DFT results

Crystal & Case & Theory & Remark & Result \\
\hline
Si dangling bond (three O back bonds) near the SiO$_2$/Si(001) interface (model 2) & 2.6 Å into the amorphous SiO2 from interface 1 & HISS & one site in one model; its depth differs with its charge; the same calculation in HSE06 missed its lab check & E$_t$ − E$_v$ (+1/0), Si 0.06 eV \\
vacant O site near the interface of the HfO$_2$/SiO$_2$ stack on the (001) face of Si & 2.2 Å into the amorphous SiO2 from interface 4, the lower (001) face of Si against SiO2, at a site bonded to 2 Si & r²SCAN & one site in one model; one charge is only metastable; a nearby site is lower; a lower state of another sort isn't counted; the same calculation in HSE06 missed its lab check & E$_t$ − E$_v$ (+2/+1), Si -0.98 eV \\
H interstitial near the Si$_3$N$_4$–Si(001) interface & 0.3 Å into the Si from interface 2, bonded to 1 N at charge +1, bonded to 1 Si at charge -1 & TASK & one site in one model; a metastable level in HSE06; the H stays a proton, with its electrons on the stack's own atoms; the same calculation in HSE06 missed its lab check & E$_t$ − E$_v$ (+1/0), Si 0.65 eV \\
interstitial O near the interface of Si4O5N2 on Si(001) & 5.0 Å into the amorphous Si4O5N2 from interface 2, bonded to 1 N + 1 Si at charge 0, bonded to 2 Si at charge -2 & r²SCAN & one site in one model; a metastable level in HSE06; not converged with the cell's size; its depth differs with its charge; the same calculation in HSE06 missed its lab check & E$_t$ − E$_v$ (0/-1), Si 0.15 eV; E$_t$ − E$_v$ (-1/-2), Si 0.20 eV \\
interstitial H near the interfaces of the Si(001)/SiO$_2$/Hf$_{0.5}$Zr$_{0.5}$O$_2$ stack & 4.8 Å into the amorphous Hf0.5Zr0.5O2 from interface 2, the first interface of SiO2 with Hf0.5Zr0.5O2, bonded to 1 O at charge +1, bonded to 1 Hf + 2 Zr at charge -1 & TASK & one site in one model; one charge is only metastable; the H stays a proton, with its electrons on the stack's own atoms; the same calculation in HSE06 missed its lab check & E$_t$ − E$_v$ (+1/0), Si 1.06 eV; E$_t$ − E$_v$ (0/-1), Si -1.30 eV \\